Computed values

DFT (r2SCAN) predicts that GaIr4La (P6/mmm, hexagonal) has an average La Bader charge of 1.69 e, an average Ir Bader charge of -0.54 e and an average Ga Bader charge of 0.49 e.

r2SCAN+rVV10 gives CaAs2I8 (P-1, triclinic) an average Ca Bader charge of 1.50 e, an average As Bader charge of 0.60 e and an average I Bader charge of -0.34 e.